Simulation summary

The B_{C}-Al_{Si} complex in 3C-silicon carbide (3C polytype, charge -1, spin 1/2, about C3v symmetry, nucleus: C with 3 Si at 1.85 to 1.86 Å and 1 Al at 1.96 Å, 3.29 Å from the atom with the most spin, mean of 3 alike) was studied in DFT-HSE06, where its isotropic ¹³C hyperfine coupling a equals 12.1 MHz, its axial ¹³C hyperfine coupling b (A∥ = a + 2b) equals 4.00 MHz, its net spin on the atom (in its Voronoi cell) equals 0.036 electrons, its net s spin on the atom (in its PAW sphere) equals 0.002 electrons and its net p spin on the atom (in its PAW sphere) equals 0.020 electrons.
The etch step (*Ge)GeH3 + *Ge-H → *Ge + *Ge + GeH4(g) (GeH4 leaving, with a neighbour's H; once the site has reacted with 2 H2) on (111) surface of germanium with every outermost atom terminated by a single hydrogen atom (1.25 nm² surface cell) was studied in rev-vdW-DF2//r2SCAN+rVV10 (remark: r2SCAN+rVV10 missed its lab check on barriers), where its activation barrier equals 0.93 eV.
Within CCSD(T)//ωB97X-D3(BJ), the gas-phase ligand exchange Ta(CH3)F4 + Al(CH3)3 → Ta(CH3)2F3 + Al(CH3)2F (remark: not checked against measurements) is found to have a reaction enthalpy at 298 K of -24.1 kJ/mol.
Within r2SCAN+rVV10, a C atom (bonded to O and Ru, and to 3 Co of the surface; one of 2 alike) of intact adsorbed tricarbonyl(1,3-cyclohexadiene)ruthenium on bare (0001)-oriented cobalt surface (θ = 1.19 nm⁻²) is found to have a bond length C-O of 1.23 Å, a bond length C-Ru of 2.17 Å, a shortest bond length C-Co (to the surface) of 1.93 Å, a longest bond length C-Co (to the surface) of 2.10 Å and a height above the adsorbate-free surface's top heavy atom of 1.5 Å.
Within DFT-r2SCAN, nitrogen vacancy near the SiO₂/GaN(11̄00) interface (1.8 Å into the GaN from interface 2, at a site bonded to 4 Ga, Fermi level at the VBM of GaN, against N2 molecules) (remark: one site in one model; the defect moves or rebonds away from this site; a charge may be bound only by the small cell; not checked against measurements) is found to have a formation energy (charge +3) of -1.08 eV.
Within optB88-vdW//rev-vdW-DF2, the dissociation of adsorbed RhCl(PF₃)₂ into adsorbed Rh(PF₃)₂ and Cl on Cl-precovered Rh(211) (5.6 Cl atoms per nm²) (surface cell area 1.78 nm²) (remark: the same calculation in rev-vdW-DF2 missed its lab check on clean surfaces' barriers; the saddle has no imaginary mode on a rigid slab) is found to have an energy of the transition state relative to the gas-phase reactant of -2.74 eV.
Within DFT-r2SCAN, the Cᵢ-Ge_{C} complex in cubic diamond (carbon) (charge -2, Cs symmetry, further mode above the host's phonon bands: the 3rd highest of 3 calculated, largest on a C with 4 C as neighbours) (remark: the defect has a further local mode, which wasn't calculated) is found to have a harmonic wavenumber of 1403 cm-1.
Within DFT-r2SCAN, a freestanding 1.89-nm-thick (001)-oriented thin film of Pt₂Si (diplatinum silicide) (I4/mmm) (13 atomic layers, Si-terminated on both sides, T = 300 K, transport along [010]) (remark: not checked against measurements) is found to have a ballistic conductance per width of 10.6 G₀/nm, a ballistic conductance per cross-sectional area of 0.434 ×10¹⁵ S/m², a ratio to the bulk's ballistic conductance per area of 0.873 and a ratio to the bulk's conductivity (at the same constant relaxation time) of 0.552.
Within RPBE at r2SCAN's lattice, the V_{O}-Al_{Si} complex in HfSiO₄ (hafnium silicate) (I4₁/amd) (charge 0, Cs symmetry, local vibrational mode: the highest of 2, in a phonon gap) (remark: its lab check passed, but had no case like this) is found to have a harmonic wavenumber of 827 cm-1.
the reaction Si2H6* → 2 SiH3* on Si-terminated tetragonal MoSi2(112) precovered with 6.5 Br per nm² (1.24 nm² cell) was studied in r2SCAN+rVV10//rev-vdW-DF2 (remark: the same calculation in rev-vdW-DF2 missed its lab check on clean surfaces' barriers; the surface itself rearranges; the layer rearranges into a higher form than its reference, and a lower one may exist; the layer has a lower arrangement that the search missed; DFT didn't follow the whole path), where its reverse activation barrier from the separately adsorbed products equals 1.70 eV.
Si on Hf's site next to a vacancy of O in HfZrO4 (Pc) (polar orthorhombic phase, Hf and Zr in alternate (001) planes, charge +1, spin 1/2, on the O site with 2 Hf and 2 Zr at a mean 2.19 Å, about C1 symmetry, nucleus: Zr with 6 O at 2.06 to 2.27 Å, 3.4 Å from the atom with the most spin) was studied in r2SCAN on HSE06 geometries (remark: hardly checked against measurements for such a metal; this charge is never the stable one; much of the isotropic part may be the PAW potential's error; the isotropic part is numerically unsure by about 3 MHz; the orbital term is left out, and may be large; the isotropic part lacks core polarization; in a test radical the isotropic part was over 25% off the all-electron value), where its isotropic ⁹¹Zr hyperfine coupling a equals -4.99 MHz.
Interstitial Au in zinc-blende GaP (F-43m) was studied in DFT-HSE06, where its distance from the Au atom to its nearest neighbour, P (charge +1) equals 2.34 Å and its distance from the Au atom to its nearest neighbour, P (charge -1) equals 2.27 Å.
Within ωB97M-V with measured sublimation enthalpies, the reaction Ru(hfac)2(CO)2(g) + SiH(CH3)3(g) → Ru(s) + SiH3OC(CF3)(CHC(CF3)(O))(g) + Hhfac(g) + 3/2 C2H4(g) + 2 CO(g) (Hhfac: hexafluoroacetylacetone (enol), hfac: hexafluoroacetylacetonate) (remark: this method missed its lab check) is found to have a reaction enthalpy at 298 K of 3.35 eV.
C on O's site next to In on Hf's site in monoclinic HfO2 (P21/c) (in its lowest form at each charge) was studied in DFT-HSE06 (remark: the supercell may bias an open shell's anisotropy; not checked against measurements), where its change in formation energy at a hydrostatic volume change of -1.5% (charge 0) equals 150 meV, its change in formation energy at a hydrostatic volume change of +1.5% (charge 0) equals -131 meV, its change in formation energy at -2% biaxial strain in the (001) plane (charge 0) equals 175 meV, its change in formation energy at +2% biaxial strain in the (001) plane (charge 0) equals -221 meV, its change in formation energy at -1% strain under uniaxial stress along [100] (charge 0) equals 74 meV and its change in formation energy at +1% strain under uniaxial stress along [100] (charge 0) equals -78 meV.
Within transition-state theory on HSE06//r2SCAN+rVV10, the Re adatom on single-layer 1T-HfS₂ (remark: the same calculation in r2SCAN+rVV10 missed its lab check on barriers; the prefactor is assumed, and may be tenfold off) is found to have a rate per path of hopping in the easiest direction (25 °C) of 1.3 s⁻¹, a rate per path of hopping in the easiest direction (100 °C) of 560 s⁻¹, a rate per path of hopping in the easiest direction (250 °C) of 630000 s⁻¹ and a rate per path of hopping in the easiest direction (400 °C) of 3.3e+07 s⁻¹.
Within r2SCAN ΔSCF, Zr on Y's site next to interstitial O in cubic Y2O3 (Ia-3) (charge +1, on the Y site with 6 O at 2.25 to 2.33 Å, atom: Y with 7 O at 2.24 to 2.50 Å, 2.4 Å from the defect) (remark: such values missed their lab check, which had only other elements) is found to have a core-level Y 3d binding-energy shift (relative to the same site in the perfect crystal) of 0.58 eV, a core-level Y 3d binding-energy shift (relative to the mean over Y's sites in the perfect crystal) of 0.56 eV, an initial-state part of the Y 3d shift (relative to the same site in the perfect crystal) of 0.61 eV and a final-state (screening) part of the Y 3d shift (relative to the same site in the perfect crystal) of -0.03 eV.